compound, case, theory, remark, result
surface reaction hfac(ads) → CF3C(O)CC(CF3)O(ads) + H(ads) on Ru(0001), hfac: hexafluoroacetylacetonate, rev-vdW-DF2, this method missed its lab check, "E_TS − E_IS, with the adsorbed reactant as initial state 0.89 eV"
reaction Ir(cyclo[CCH2CH2CHCHCH2CH2CH])* → Ir* + cyclo[CCH2CH2CHCHCH2CH2CH]* on Ir(111) precovered with 3.9 C per nm², surface cell area 1.03 nm², RPBE//rev-vdW-DF2, "the layer rearranges into a higher form than its reference, and a lower one may exist; the search may have missed a lower arrangement of the layer; a lower path may have been missed; DFT didn't follow the whole path", "E_TS − E_IS, with the adsorbed reactant as initial state 2.95 eV; E_a,rev (from separately adsorbed products) 0.78 eV"
dissociation of adsorbed BHOC(CH3)(CHC(CH3)(O)) into acac* and BH* on Mo(321), acac: acetylacetonate, RPBE//rev-vdW-DF2, -, "E_TS − E_IS, with the adsorbed reactant as initial state 0.42 eV"
reaction Rh(cod)(Cp)* → Rh(cyclo[CH2CH2CHCHCH2CHCHCH])(Cp)* + H* on Rh(111) precovered with 3.8 NH per nm², "1.57 nm² cell, cod: 1,5-cyclooctadiene", RPBE//rev-vdW-DF2, "the reactant is unbound in this method, so this means little", "E_TS − E_IS, with the adsorbed reactant as initial state 1.13 eV"
reaction Ni(CH3CH(CH2)CH3)Cl* → NiCl* + CH3CH(CH2)CH3* on Al/Ni-terminated NiAl(110), -, r2SCAN+rVV10//rev-vdW-DF2, the same calculation in rev-vdW-DF2 missed its lab check, "E_TS − E_IS, with the adsorbed reactant as initial state 0.68 eV"